Calculations on a pair of neutral O and Os atoms in vacuum (lowest electronic state found, relative to the separated-atom limit) with scalar-relativistic MP2 (remark: not checked against measurements) yield an interaction energy at a separation of 0.6 Å of 483.2 eV and an interaction energy at a separation of 0.7 Å of 262.9 eV.